DFT results

Co₄Ni₅ (I4/mmm), (001) face, 6.9 Å slab
functional: EAM (force field)
E_surf: 1.97 J m-2

Al₄InP₅ (I4̄), (100) face, 8.8 Å slab
functional: GGA-PBEsol
E_surf: 1.57 J m-2